Simulation summary

According to DFT (r2SCAN), the (100) face of orthorhombic Pt-Al compound PtAl3 (Pnma) (slab thickness = 10.2 Å) has a density of states within about 0.2 eV of the Fermi level of 0.304 states/eV per atom.

According to BEEF-vdW, the (110) face of tetragonal Mn-Co-Al compound Mn2CoAl (P4mm) (slab thickness = 6.0 Å) has a density of states within about 0.2 eV of the Fermi level of 0.731 states/eV per atom, a spin polarisation near the Fermi level of -27.04 % and a largest spin moment on one atom of 3.622 μB.